r2SCAN gives interstitial H (charge -1; with two electrons trapped on metals) in amorphous indium gallium zinc oxide with an atomic ratio of In:Ga:Zn = 1:3:6 (remark: not checked against measurements; a learned potential made the glass; with the core hole its sign may differ; some sites may ionize in a larger cell; some sites include a lasting rearrangement of the glass; most sites are probably less stable than at charge +1) a scatter (1σ) of the initial-state O 1s binding-energy shift (among 32 sites, each averaged over the O other than a hydroxyl's within 4 Å of the defect, relative to the same atoms without it) of 0.11 eV.
r2SCAN predicts that interstitial H (charge -1; with two electrons trapped on metals) in amorphous Ga2O3 (remark: not checked against measurements; a learned potential made the glass; with the core hole its sign may differ; some sites may ionize in a larger cell; most sites include a lasting rearrangement of the glass) has a scatter (1σ) of the initial-state O 1s binding-energy shift (among 34 sites, each averaged over the O other than a hydroxyl's within 4 Å of the defect, relative to the same atoms without it) of 0.10 eV.
r2SCAN predicts that interstitial H (charge +1) in amorphous In-Ga-Zn oxide (In:Ga:Zn = 2:1:3) (remark: not checked against measurements; a learned potential made the glass; with the core hole its sign may differ; some sites include a lasting rearrangement of the glass) has a scatter (1σ) of the initial-state O 1s binding-energy shift (among 29 sites, each averaged over the O other than a hydroxyl's within 4 Å of the defect, relative to the same atoms without it) of 0.07 eV.
r2SCAN gives an O vacancy (charge +2) in gallium zinc oxide (amorphous, 1 Ga per 5 Zn) (remark: not checked against measurements; a learned potential made the glass; with the core hole its sign may differ; some sites include a lasting rearrangement of the glass) a scatter (1σ) of the initial-state O 1s binding-energy shift (among 29 sites, each averaged over the O within 4 Å of the defect, relative to the same atoms without it) of 0.10 eV.